[DFT-PBEsol] Hf2TiCN2 (space group No. 164) (remark: doubtful: it includes the strain energy of another functional's geometry): ΔHf = -1.6 eV per atom
[DFT-PBE] Pb3ZrHfSnO9 (space group No. 6) (remark: doubtful: it includes the strain energy of another functional's geometry): ΔHf = -2.1 eV per atom
[DFT-PBEsol] ordered Cd0.5Zn0.5S (space group No. 156), neutral sulfur vacancy (next to 3 Cd and 1 Zn), supercell size: 36 atoms, reference: pure elements: formation energy = 2.0 eV
[rVV10+SOC] galena (lead sulfide): bulk modulus B0 = 54 GPa; vs lab value: bulk modulus = 52.9 GPa